crystal; space group; case; theory; result
MgHfZn; No. 129; (100) face, 9.6 Å thick; BEEF-vdW; γ_surf 1.3 J/m2
W4PtCuAl10; I4/mmm; Fe substituting for Al (next to 8 Al and 4 W), 5% Fe; HSE03; "density of states N(E) averaged over approximately EF ± 0.4 eV 0.244 states/eV per atom; electron spin polarization in an energy window around EF -25.22 %; total spin moment ms of the cell 5.613 μB; highest spin magnetic moment among all atomic sites 3.411 μB"
CaYSc2Se4; No. 10; Pb dopant on a Ca site (Pb_Ca), 1 in every 4 substituted; r2SCAN meta-GGA; substitution energy E_sub 4.0 eV
CaLa2Ir; -; (11-20) film, about 8 Å thick (on the ordered crystal's own axes); r2SCAN meta-GGA; density of states N(E) averaged over approximately EF ± 0.2 eV 1.117 states/eV per atom
HgZnSSe; No. 6; (010) face, 18.1 Å thick; DFT-LDA; ionization energy 5.7 eV
Mg4Cu5Zn; No. 123; (110) face, 4.4 Å thick; HSE06 hybrid DFT; E_vac − EF 3.5 eV
Zr6N2O; No. 58; (001) face, 19.5 Å thick; vdW-DF2; density of states N(E) averaged over approximately EF ± 0.2 eV 0.720 states/eV per atom
La3AlN; No. 166; As dopant on a N site (As_N), 1 in every 7 substituted; MACE-MPA-0 (machine-learned potential); substitution energy E_sub 2.2 eV